Computed values

crystal, case, functional, remark, result
O vacancy near the interface of monoclinic-phase ZrO2(001) on an amorphous SiO2 layer, "0.8 Å into the monoclinic ZrO2 from interface 2, at a site bonded to 2 Zr", hybrid DFT (HSE06), one site in one model; this method missed its lab check, "trap energy ET − EV for the +1/0 transition, with respect to the a-SiO2 valence band 5.00 eV; separation between the amorphous SiO2 conduction-band edge and the +1/0 trap level, EC − Et 2.47 eV; defect level (0/-1) measured from the valence band edge of monoclinic ZrO2 5.07 eV; (0/-1) trap depth below the conduction band of monoclinic ZrO2 (EC − ET) 0.14 eV; trap energy ET − EV for the 0/-1 transition, with respect to the a-SiO2 valence band 5.69 eV; separation between the amorphous SiO2 conduction-band edge and the 0/-1 trap level, EC − Et 1.78 eV"
O vacancy near the nitrided SiO2/4H-SiC interface (polar faces), "2.0 Å into the amorphous SiO2 from interface 1, the Si face, (0001), of 4H-SiC against nitrided SiO2, at a site bonded to 2 Si", hybrid DFT (HSE06), one site in one model; the carrier is trapped on other atoms nearby; its rebonding leaves an atom further out short of a bond; this method missed its lab check, "trap energy ET − EV for the +1/0 transition, with respect to the a-SiO2 valence band 4.78 eV; separation between the amorphous SiO2 conduction-band edge and the +1/0 trap level, EC − Et 2.70 eV"